Computed values

crystal; symmetry; functional; reflectance (450 nm) [%]; reflectance (550 nm) [%]; reflectance (633 nm) [%]; reflectance (650 nm) [%]
HfPtZn11; C2/m; r2SCAN; 53; 55; 60; 61
LaIr2B2C; I4/mmm; r2SCAN; 48; 45; 46; 47
Ba2Ag2Al; C2/c; r2SCAN; 49; 63; 64; 64
BaCu8As4; I4/m; r2SCAN; 45; 44; 42; 42
Ca2Mg3In2; C2/m; r2SCAN; 63; 66; 68; 68
Y3Ga2; P4/mbm; r2SCAN; 35; 50; 60; 61
Sr8Pd3Pt2; Cmmm; r2SCAN; 46; 57; 61; 61
Ta2CN; P4/mmm; r2SCAN; 71; 86; 87; 88
Y2GeSi2; Immm; r2SCAN; 56; 58; 57; 57
Ti6IrPd; I4/mmm; r2SCAN; 49; 52; 58; 59
Zr4SnC2Bi; P-6m2; r2SCAN; 45; 50; 48; 49
Sc5Ru4Pt; P4/mmm; r2SCAN; 39; 43; 42; 42
LaZn2; P-62m; r2SCAN; 65; 67; 67; 66
SrCa2Mg2In2; R-3m; r2SCAN; 51; 56; 56; 57
Hf2ZrCu4Ge4; Immm; r2SCAN; 51; 50; 47; 47
Zr2Cu2Ga; P4/mbm; r2SCAN; 53; 58; 56; 56
Ag2ScZr2S6; P-31m; r2SCAN; 33; 34; 30; 29
MgMn2AlGe2; P4mm; r2SCAN; 49; 55; 51; 50
HfSb; Cmcm; r2SCAN; 46; 47; 49; 49
Ca2RhCuN; P4/mmm; r2SCAN; 55; 58; 60; 60
Pd5SnP; P4/mmm; r2SCAN; 54; 60; 60; 59
La4IrGa12; Im-3m; r2SCAN; 63; 63; 62; 62
Sr3Ir4In4; I-43m; r2SCAN; 33; 52; 54; 53
Pt4B; P4/nmm; r2SCAN; 58; 62; 68; 68
dimolybdenum carbide; P-31m; r2SCAN; 54; 55; 57; 57
Mg6AuSn; P4/mmm; r2SCAN; 75; 73; 75; 75
SrPtSn2Ge; I4mm; r2SCAN; 58; 54; 54; 53
NbMn4Fe; F-43m; r2SCAN; 60; 62; 61; 62
SrPdAuAl2; P4/nmm; r2SCAN; 61; 65; 63; 62
RhPt3B; Immm; r2SCAN; 52; 60; 66; 68
Ce2Rh6P; Fm-3m; r2SCAN; 56; 56; 49; 49
LuNiAl2; Cmcm; r2SCAN; 55; 53; 57; 58